Se<sub>Cr</sub><sup>×</sup> (next to 3 S and 3 Se) in Cr<sub>2</sub>S<sub>3</sub>Se in P3m1 (24-atom supercell, elemental reference states) was studied in SCAN+rVV10 (remark: doubtful: it includes the strain energy of another functional's geometry), where its energy of formation equals 5.71 eV. La<sub>Ti</sub> in B2 TiRu (25% La substitution) was studied in PBEsol, where its mean density of states in a window of roughly ±0.4 eV centred on E<sub>F</sub> equals 0.586 states/eV per atom. Within r²SCAN, the SrLaAgIn (110) surface in F-43m (thickness t = 8.2 Å) is found to have a surface energy γ of 0.69 J/m2. The (010) surface of Ti5Nb in Amm2 (9.8 Å film) was studied in HSE06, where its calculated band-gap energy equals 0.00 eV. Sc<sub>Ta</sub> (site 2 of 4) in Ta<sub>8</sub>RuAlC<sub>6</sub> in P-6m2 (3.12% Sc substitution) was studied in r2SCAN-L, where its mean density of states in a window of roughly ±0.4 eV centred on E<sub>F</sub> equals 0.336 states/eV per atom. Ga<sub>3</sub>NPSb in P3m1 was studied in PET-MAD-S 1.6 (machine-learned potential), where its volume equals 19.7 A^3/atom. The (11-20) surface of IrO3 in R-3c (9.6 Å film) was studied in PBEsol, where its mean density of states in a window of roughly ±0.2 eV centred on E<sub>F</sub> equals 0.541 states/eV per atom. Within r2SCAN+SOC, hcp Ru in P63/mmc is found to have a mean density of states in a window of roughly ±0.4 eV centred on E<sub>F</sub> of 0.789 states/eV per atom. Within PBEsol, the ScZr<sub>4</sub>Co<sub>5</sub> (110) surface in P4/mmm (thickness t = 8.9 Å) is found to have a mean density of states in a window of roughly ±0.2 eV centred on E<sub>F</sub> of 0.721 states/eV per atom and a maximum spin magnetic moment on a single atom of 0.000 μB. the FeCr<sub>2</sub>S<sub>4</sub> (001) surface in C2/m (thickness t = 5.1 Å) was studied in HSEsol, where its calculated band-gap energy equals 0.00 eV. Within r2SCAN+SOC, the Y<sub>3</sub>Au<sub>2</sub>Zn<sub>3</sub> (110) surface in Cmcm (thickness t = 8.1 Å) is found to have a mean density of states in a window of roughly ±0.2 eV centred on E<sub>F</sub> of 0.746 states/eV per atom. N<sub>i</sub><sup>×</sup> in Hf<sub>3</sub>TiC<sub>2</sub>N<sub>2</sub> in C2/m (supercell size: 48 atoms) was studied in r2SCAN+SOC, where its mean density of states in a window of roughly ±0.4 eV centred on E<sub>F</sub> equals 0.275 states/eV per atom. Within r²SCAN, MgTa<sub>4</sub>Rh<sub>5</sub> in P4/mmm is found to have a mean density of states in a window of roughly ±0.2 eV centred on E<sub>F</sub> of 0.764 states/eV per atom. A neutral Mo vacancy in MoCr4 in I4/m (25-atom cell) was studied in BEEF-vdW (remark: doubtful: the average over energy may be far from the value at the Fermi level itself, and can even change the other way), where its mean density of states in a window of roughly ±0.4 eV centred on E<sub>F</sub> equals 0.857 states/eV per atom. Hf<sub>Zr</sub><sup>×</sup> (site 2 of 3) in HfZr<sub>3</sub>WC<sub>5</sub> in R3m (30-atom supercell, elemental reference states) was studied in PBEsol, where its energy of formation equals -0.17 eV. Zr<sub>Ti</sub> in TiTaN in P3m1 (11.1% Zr substitution) was studied in r²SCAN, where its cell parameter a equals 3.042 Å, its cell length c equals 4.868 Å, its ⟨d<sub>NN</sub>⟩ (dopant site, 3-fold coordination) equals 2.188 Å and its relative change in volume per atom equals 1.740 %. V<sub>C</sub><sup>×</sup> (site 2 of 4) in Hf<sub>2</sub>Zr<sub>5</sub>C<sub>7</sub> in R-3m (supercell size: 42 atoms) was studied in r²SCAN, where its average outward movement of the atoms coordinating the defect site equals 0.111 Å and its max. displacement of host atoms equals 0.112 Å. Within r²SCAN, Sc<sub>4</sub>AgZn<sub>2</sub>Al in R-3m is found to have a mean density of states in a window of roughly ±0.2 eV centred on E<sub>F</sub> of 0.653 states/eV per atom. Cl<sub>i</sub><sup>×</sup> in Na<sub>2</sub>PbMnCl<sub>6</sub> in R3 (supercell size: 30 atoms) was studied in PBEsol+U, where its net magnetic moment of the simulation cell (spin only) equals 14 μB and its maximum spin magnetic moment on a single atom equals 4.604 μB. Within r2SCAN+D3(BJ), Ba<sub>Ca</sub> in Ca<sub>2</sub>Cu<sub>3</sub>O<sub>5</sub> in Cmmm (1/8 substitution) is found to have a mean density of states in a window of roughly ±0.4 eV centred on E<sub>F</sub> of 0.252 states/eV per atom. Co4Ni3Pt2Cu in Cm was studied in EAM (force field), where its transverse sound velocity v<sub>t</sub> of the polycrystalline aggregate equals 2.245 km/s and its Debye characteristic temperature from elastic data equals 333.0 K. As substituting for Ge in SrRh2SiGe in I4mm (1 in 5) was studied in r²SCAN, where its mean density of states in a window of roughly ±0.4 eV centred on E<sub>F</sub> equals 0.339 states/eV per atom. Fe<sub>4</sub>CoNi<sub>11</sub> in P4/mmm was studied in PBEsol, where its mean density of states in a window of roughly ±0.4 eV centred on E<sub>F</sub> equals 0.838 states/eV per atom, its spin polarization near the Fermi level equals -55.54 % and its maximum spin magnetic moment on a single atom equals 2.865 μB. W$_{Ge}$ in stannite CZGeS (1 in 4) was studied in r2SCAN+D3(BJ)-ATM, where its net magnetic moment of the simulation cell (spin only) equals 2 μB. Within r²SCAN, Cd substituting for Fe in LiLa2FeO6 in R-3 (1 in 4) (remark: not the ground state) is found to have a net magnetic moment of the simulation cell (spin only) of 10 μB and a maximum spin magnetic moment on a single atom of 2.463 μB. Within HISS+SOC, Cd4HgS4Se in R3m is found to have a calculated minimum direct band gap of 1.628 eV. BaMgRu2O8 in I-4 was studied in PBEsol, where its volume equals 13.5 A^3/atom. A neutral Sc-on-Sn antisite in Sc3SnN2 in P63/mmc (36-atom cell, from the pure elements) was studied in HSE06 (remark: doubtful: it includes the strain energy of another functional's geometry), where its energy of formation equals 1.83 eV. V<sub>Nb</sub><sup>×</sup> (site 5 of 5) in Nb<sub>12</sub>MoAl<sub>3</sub> in Pmmm (32-atom supercell, elemental reference states) was studied in PBEsol, where its energy of formation equals 2.93 eV. Ru<sub>Rh</sub> (next to 4 Ir and 8 Rh) in IrRh<sub>6</sub>Zn in P4/mmm (1/24 substitution) was studied in LDA, where its mean density of states in a window of roughly ±0.4 eV centred on E<sub>F</sub> equals 1.086 states/eV per atom. A free-standing 2D crystal of Bi<sub>4</sub>Sb<sub>2</sub>SeTe<sub>8</sub> in Cm (1 ML) was studied in sX-LDA (remark: doubtful), where its electron affinity equals 4.73 eV. Within r²SCAN, Y<sub>4</sub>RuIr in C2/c is found to have a mean density of states in a window of roughly ±0.4 eV centred on E<sub>F</sub> of 0.760 states/eV per atom.